DFT results

We ran DFT (PBEsol) on rhombohedral S3SeZn4 (space group R-3m) (at 1.5 GPa) and found that its mean atomic volume is 16.4 Å³ per atom.
When TiTa5C6 (space group P-3m1) is calculated with r2SCAN meta-GGA, the mean atomic volume is 11.0 Å³ per atom.
When monoclinic AlGa2InO6 (space group Cm) (+0.75% biaxial strain in the (010) plane) is calculated with DFT (PBEsol), the mean atomic volume is 11.2 Å³ per atom.
We ran DFT (PBEsol) on VNbO4 (space group P-421m) (-2.4% biaxial strain in the (110) plane) and found that its mean atomic volume is 10.3 Å³ per atom.